1. Mg2CdO3 [Immm, No. 71], wavelength: 193, thickness: 1200, diameter: 40, bias: 3, gap: HSE06, bands: semilocal: HSE06, with r²SCAN's spin-orbit correction computed photodiode Eg 3.28 eV
2. orthorhombic ZnSiN2 [Pna21, No. 33]: HSE06, without spin-orbit coupling computed photodiode Eg 4.85 eV